{"formula": "Ta2VFe3", "sg": "P63/mmc", "xc": "DFT (PBEsol)", "bulk modulus B_0 [GPa]": 229}
{"formula": "Ti4MnCo5 (110)", "sg": "P4/mmm", "case": "film thickness 4.2 Å", "xc": "PBEsol+DMFT", "largest local d moment surviving at long times in the paramagnet [μ_B]": 3.571, "largest instantaneous d-shell magnetic moment [μ_B]": 3.713}
{"formula": "Sb4S2SeTe3", "sg": "Cm", "case": "nanosheet, number of layers: 1", "xc": "mTASK", "calculated band gap [eV]": 1.5}
{"formula": "In3GaAlSb5 (100)", "sg": "Imm2", "case": "film thickness 4.5 Å", "xc": "hybrid DFT (HSE06)", "γ_surf [J m⁻²]": 0.4}
{"formula": "Ca2Ni3GaSi4", "sg": "P-4m2", "case": "Sr_{Ca} defect, 1-in-8 replacement", "xc": "r²SCAN+SOC", "remark": "doubtful: it includes the strain energy of another functional's geometry", "substitution energy [eV]": 0.5}
{"formula": "Ti3VTe8", "sg": "R-3m", "case": "neutral Ti vacancy, 24-atom cell", "xc": "rVV10", "DOS within ~0.4 eV of E_F [states/eV per atom]": 0.629, "spin polarisation near the Fermi level [%]": 21.40, "net spin magnetic moment per cell [μ_B]": 2.388, "largest atomic spin magnetic moment [μ_B]": 1.480}
{"formula": "Al2MnWO8 (010)", "sg": "Cmmm", "case": "film thickness 9.7 Å", "xc": "TASK", "total magnetic moment per atom [μB per atom]": 0.2}
{"formula": "Ru2RhPt", "sg": "P4mm", "xc": "DFT (PBEsol)", "lowest zone-center optical phonon frequency (negative if imaginary) [1/cm]": 115.9}